formula  symmetry  functional  remark  energy of mixing ΔE_mix (reference states: KLaZr2O6 and KLaHf2O6, both in space group C2/m) [meV per atom]
monoclinic ZrHfLaKO6  Cm  hybrid DFT (HSE06)  doubtful: it includes the strain energy of another functional's geometry  0.201